Calculated properties

[r2SCAN on r2SCAN+rVV10 geometries] slab model of the monoclinic Hf0.5Zr0.5O2 (-111) surface (P21/c, free-standing, 3 cation layers), layered order with Hf and Zr each on every other plane, no surface passivation (remark: not checked against measurements): surface energy per unit area (mean of both faces) = 1.20 J/m², excess energy over the monoclinic bulk crystal (space group P21/c) = 548.4 meV per cation, absolute difference in E_vac between the top and bottom surfaces = 0.01 eV
[r2SCAN+rVV10] free-standing HfO2 slab (parent phase: polar orthorhombic Pca21, orientation: (111), cation layers: 5), polarized along c, with Cl⁻ and H⁺ adsorbed on the positive and negative surfaces respectively, each at a coverage of 1 per 45 Å² (remark: not checked against measurements): surface energy per unit area (mean of both faces, relative to the crystal and free HCl at 0 K) = 1.23 J/m², formation energy relative to monoclinic P21/c bulk and gas-phase HCl at 0 K = 389.0 meV per cation, total energy of the corresponding bulk phase relative to the bulk m-phase (P21/c) = 44.8 meV per cation, HCl adsorption energy per pair of charges placed on the faces, relative to the clean slab (negative if exothermic) = -3.001 eV
[LDA on r2SCAN+rVV10 geometries] a free-standing (100) film of 6 cation layers cut from non-polar orthorhombic (Pbcn) ZrO2, indexed on a 5.0 × 5.6 × 5.2 Å cell, bare (remark: not checked against measurements; the Pbcn crystal isn't quite a minimum; it may have no barrier to the lower form; only metastable): surface energy per unit area (mean of both faces) = 2.16 J/m², excess energy over the monoclinic bulk crystal (space group P21/c) = 852.5 meV per cation, absolute difference in E_vac between the top and bottom surfaces = 0.04 eV
[one-shot HSE06 on r2SCAN+rVV10 orbitals and geometries] unsupported (001) thin film of β-phase (C2/m) Ga2O3 with a thickness of 6 cation layers, 2×1 slab supercell, top and bottom each binding 4 HF per 37 Å² cell, (hkl) in the 12.2 × 3.0 × 5.8 Å setting (remark: not checked against measurements): surface energy per unit area (mean of both faces, relative to the crystal and free HF at 0 K) = -0.86 J/m², energy relative to the bulk β (C2/m) phase and free HF at 0 K = -166.2 meV per cation, binding energy per adsorbed HF relative to the pristine film (negative for favorable binding) = -1.340 eV
[one-shot HSE06 on r2SCAN+rVV10 orbitals and geometries] unsupported (101) slab of rutile TiO2 (space group P42/mnm) containing 6 cation layers, ε_xx = ε_yy = +2%, clean slab (remark: not checked against measurements): surface energy per unit area (mean of both faces, relative to the equally strained crystal) = 1.03 J/m²
[RPBE//rev-vdW-DF2] hafnium monosilicide(100) [Pnma], outer planes as cut: Hf/Si/Si/Hf at depths of 0.0/0.9/1.5/2.4 Å, axes: 6.9 × 3.8 × 5.2 Å (remark: not checked against measurements): surface energy per unit area = 2.29 J/m²
[PBEsol on r2SCAN+rVV10 geometries] free-standing θ-Al2O3(-201) slab (C2/m) with 10 cation layers, indices based on a 11.8 × 2.9 × 5.6 Å unit cell, bare surfaces (remark: not checked against measurements): surface energy per unit area (mean of both faces) = 1.30 J/m², energy relative to the bulk α (corundum, R-3c) phase = 261.1 meV per cation, energy of the crystal that it was cut from relative to the bulk α (corundum, R-3c) phase = 94.7 meV per cation, absolute difference in E_vac between the top and bottom surfaces = 0.00 eV
[r2SCAN+rVV10//rev-vdW-DF2] Rh2Si (rhodium silicide) [Pnma], (102) surface plane, outer planes as cut: Rh/Rh/Rh/Rh at depths of 0.0/0.2/0.3/0.5 Å, axes: 5.5 × 3.9 × 7.4 Å (remark: not checked against measurements): surface energy per unit area (at mid-range chemical potentials) = 3.01 J/m²